Calculated properties

formula, space group, case, method, remark, calculated energy gap [eV]
Ga5AlP4As2, P3m1, -, DFT (PBEsol), -, 0.38
HfTeSe, C2/m, -0.75% biaxial strain in the (100) plane, HSE06+D3(BJ), doubtful, 0.25
ordered Na0.5Li0.5InTe2, I-4, shear strain of +1.5% between the [001] and [100] directions, hybrid DFT (HSE06), -, 2.16
W6Al2GaC3, Cm, -, optB86b-vdW, -, 0.00
WTiSe3Te, P3m1, -, hybrid DFT (HSE06), -, 0.00
CaAg5In, I-4m2, -, hybrid DFT (HSE06), -, 0.00
W2TiCr3, Amm2, -, MS1, -, 0.00
half-Heusler HfPtGe, -, [001] axis strained uniaxially by +3.6%, optB88-vdW, -, 0.77
Bi2O2Se, I4/mmm, shear strain of +1.2% between the [100] and [001] directions, hybrid DFT (HSE06), -, 1.10
K3RbCdAs2, R3m, -, DFT (PBEsol), -, 0.59
elpasolite K2LiAlH6, -, at 3 GPa, GW (G₀W₀@PBE), -, 4.80
SiS2, Pna21, "+1.5% (001) biaxial strain, out-of-plane dimension fixed", HISS, -, 4.75